Simulation summary

DFT (LDA) run on monoclinic (P21/c) Hf0.5Zr0.5O2 with Y on 12.5% of the cation sites and W on 6.25% of the cation sites, stress-free, one quasi-random Hf13Zr13Y4W2O64 cell (remark: not checked against measurements) finished: mean high-frequency relative permittivity = 5.23
LAK on r²SCAN geometries run on amorphous InGaZnO4 of low density (5.53 g/cm³), Ga atom (bonded to 4 O at 1.83 to 1.86 Å), defect-free, quenched sample 5 (remark: such values missed their lab check; a learned potential made the glass) finished: C_Q (e²qQ/h) of ⁷¹Ga = -5.4 MHz